Computed values

1. tetragonal (P42/nmc) Hf0.5Zr0.5O2 with Ce on 6.25% of the cation sites, clamped to the polar phase's (001) plane at 0% biaxial strain, in its own lowest orientation, one quasi-random Hf15Zr15Ce2O64 cell: r2SCAN+rVV10 effective coordination number of O 3.2, mean bond length around O 2.150 Å
2. antipolar orthorhombic (Pbca) Hf0.5Zr0.5O2 with Gd on 6.25% of the cation sites and compensating vacancies on 1.56% of the O sites, clamped to the polar phase's (111) plane at -2% biaxial strain, in its own lowest orientation, one quasi-random Hf15Zr15Gd2O63 cell: r2SCAN+rVV10 effective coordination number of O 3.4, mean bond length around O 2.129 Å